| formula | system | functional | remark | log10 of the rate of crossing the barrier in s⁻¹ (from the gas at 1 Torr, per free site, 100 °C) | log10 of the rate of crossing the barrier in s⁻¹ (from the gas at 1 Torr, per free site, 200 °C) | log10 of the rate of crossing the barrier in s⁻¹ (from the gas at 1 Torr, per free site, 300 °C) | log10 of the rate of crossing the barrier in s⁻¹ (from the gas at 1 Torr, per free site, 400 °C) | log10 of the rate constant of crossing the barrier in s⁻¹ (from the adsorbed state, 100 °C) | log10 of the rate constant of crossing the barrier in s⁻¹ (from the adsorbed state, 200 °C) |
|---|---|---|---|---|---|---|---|---|---|
| α-cristobalite SiO2(101) with 4.9 single silanols per nm² | reaction O-SiH(NMe2)2* + NH3 → O-Si(NH2)(NMe2)2* + H2 (co-reactant's ligand exchange; following O-H* + SiH(NMe2)3 → O-SiH(NMe2)2* + HNMe2; the grafted Si is bonded to one O of the surface), 1.63 nm² cell | transition-state theory on HSE06-D3(BJ)//r2SCAN+rVV10 | r2SCAN+rVV10 missed its lab check on barriers; a higher saddle may lie on the way | -12.2 | -9.3 | -7.4 | -6.1 | -10.1 | -5.6 |